DFT results

r²SCAN+rVV10 predicts that a surface Ge atom (bonded to 3 Ge, and to Si of the adsorbate; 0.5 Å below the adsorbate-free surface's top heavy atom) beside reacted SiCl4 (split into Cl3Si (on Ge) and Cl (on Ge)) on unpassivated germanium (100) in the p(2×2) tilted-dimer structure (0.78 nm⁻² coverage) (remark: other products may be lower) has a shortest bond length Ge-Ge of 2.45 Å, a longest bond length Ge-Ge of 2.51 Å and a bond length Ge-Si (to the adsorbate) of 2.35 Å.